Simulation summary

crystal  space group  case  functional  remark  bulk modulus [GPa]
Sr2Pb2Mg2P2BiSb  Cm, #8  -  PET-MAD-S 1.6 (machine-learned potential)  -  33
RbPbBi  P63mc, #186  with the lattice vectors of RbSnBi  N12  -  20
Ag3HgSe2  R32  -  SevenNet-l3i5 (machine-learned potential)  doubtful: it relaxed to a cell whose proportions differ from the given one's by over 8%  48
CoAgCuAl  Pmmm  -  EAM (force field)  doubtful: it relaxed to a cell whose proportions differ from the given one's by over 8%  129
Rb2NbBr6  Fm-3m, #225  -  r2SCAN  -  14
K2LaReN4  I-4  -  PET-OMat-S (machine-learned potential)  doubtful: it relaxed to a cell whose proportions differ from the given one's by over 8%  41
Ag12In3Sn  P4/mmm, #123  -  PET-OMat-S (machine-learned potential)  -  75
Mg3ZnN2O  P4/mmm, #123  -  r2SCAN  -  131
Nb3Ta2W3  Immm, #71  -  r2SCAN  -  227
Sc5Ta4S  I4/mmm, #139  -  PBEsol  -  93
Al6C3N2  R-3m, #166  -  MACE-MPA-0 (machine-learned potential)  -  189
Mg3Hg3S4Se2  P3m1  -  r2SCAN  -  55
VWMnGe  F-43m, #216  -  SOGGA  not the ground state; doubtful  251
Zr3NbAl2C2  P-6m2  -  MACE-MPA-0 (machine-learned potential)  -  134
Rh2Pt7  Fmmm, #69  -  PET-OMat-S (machine-learned potential)  -  234
Sc4RhNi2Zn  R-3m  -  SevenNet-0 (machine-learned potential)  -  95
CS2  P42/mnm  -  optB88-vdW  -  7
MoPt4Ni4  I4/mmm, #139  -  PET-OMat-S (machine-learned potential)  -  218
ordered In0.25Al0.75P0.25As0.75  Pmm2, #25  -  PBEsol  -  71
HfGe2  Cmcm  -  PBEsol  -  125
ScMnPd2  P4/mmm  -  PBEsol  -  143
Sr3Li2Zn2As4  P-3m1, #164  -  PET-MAD-S 1.6 (machine-learned potential)  -  48
Nb7Cr  I4/mmm  -  GFN1-xTB (tight binding)  -  122
BaCaHg2Bi4  Imma  -  PET-OMAD-S (machine-learned potential)  -  39
Ga4SbN3  P63mc, #186  -  PET-OMat-S (machine-learned potential)  -  93
Sc5Co4Pb  P4/mmm, #123  -  r2SCAN  doubtful  82
ordered Cs2KSb0.5P0.5  P-6m2, #187  -  PET-MAD-S 1.6 (machine-learned potential)  -  12
Ni4Al  I4/m  -  PET-OMat-S (machine-learned potential)  -  187
MnNi5Cu6  Immm, #71  -  SevenNet-0 (machine-learned potential)  -  148
CCl2Se4  Pna21, #33  -  PET-OMat-S+D3(BJ) (machine-learned potential)  -  12
Cs2UO2I4  C2/m, #12  -  PBEsol  -  9
Ag2In2Te3S  C2  -  PET-OMAD-S (machine-learned potential)  -  44